Task: estimate the SCAN result for MoCoSi (#189) (lattice fixed to that of TiCoSi) (remark: doubtful: the average over energy may be far from the value at the Fermi level itself, and can even change the other way).
Answer: density of states within about 0.2 eV of the Fermi level 0.916 states/eV per atom

Q: What does r2SCAN meta-GGA give for TaCu2 (#139)?
A: The lowest optical phonon at the zone centre (negative if imaginary) is 142.9 cm⁻¹.

Q: What does HSE06 hybrid DFT give for La5Ag (#123) (+1% (110) biaxial strain)?
A: The computed band gap is 0.00 eV.

Q: What does TM give for TiNbWRu (#47)?
A: The density of states within about 0.2 eV of the Fermi level is 0.578 states/eV per atom and the mean Fermi velocity is 4.704 10⁵ m/s.

Q: What does r2SCAN meta-GGA give for RbAuH2 (#166)?
A: The mean electron mass is 0.56 electron masses.

Task: estimate the HISS+SOC result for Lu2SSeH2 (#164).
Answer: computed smallest direct gap 3.183 eV

Q: What does SevenNet-0 (machine-learned potential) give for CuInAl3GaSe8 (#160) (remark: without LO-TO splitting)?
A: The top optical phonon is 321 cm⁻¹.

Task: estimate the r2SCAN meta-GGA result for BaHBrCl (Pm) (-1% biaxial strain in the (001) plane).
Answer: volume 26.9 Å³ per atom